Computed values

anticotunnite dimagnesium silicide, +1.6% uniaxial strain along [001], other dimensions held / vdW-DF-C09 / computed band gap: 0.00 eV [measured: unstrained Mg2Si (phase not stated): band gap = 0.78 eV (single crystal, from temperature dependence of resistivity, resistivity versus temperature)]
Ba5In (P4/mmm, #123), +2% uniaxial strain along [100] / r²SCAN / density of states within about 0.2 eV of the Fermi energy: 1.446 states/eV per atom / strain-induced change in total energy: 1.162 meV per atom / axial stress under uniaxial loading (tensile positive): 0.380 GPa